DFT results

r²SCAN gives Ir_Nb substitutional defect in amorphous NbN (mean of the per-site values) (remark: not checked against measurements; a learned potential made the glass; some hops differ from the host atom's; some hops don't start from their lowest state; sites were chosen for an easy hop of the host's atom) a solute–vacancy binding energy for an adjacent Nb vacancy (positive = attraction) of -0.26 eV.

RPBE on r2SCAN geometries gives Ag_Nb substitutional defect in amorphous NbN (mean of the per-site values) (remark: not checked against measurements; a learned potential made the glass; some hops differ from the host atom's; sites were chosen for an easy hop of the host's atom) a solute–vacancy binding energy for an adjacent Nb vacancy (positive = attraction) of 0.36 eV.

r²SCAN gives Mo_Nb substitutional defect in amorphous NbN (mean of the per-site values) (remark: not checked against measurements; a learned potential made the glass; sites were chosen for an easy hop of the host's atom) a solute–vacancy binding energy for an adjacent Nb vacancy (positive = attraction) of -0.17 eV.

PBEsol on r2SCAN geometries gives Cu_Nb substitutional defect in amorphous NbN (mean of the per-site values) (remark: not checked against measurements; a learned potential made the glass; some hops differ from the host atom's; only 2 sites gave a value; sites were chosen for an easy hop of the host's atom) a solute–vacancy binding energy for an adjacent Nb vacancy (positive = attraction) of 0.07 eV.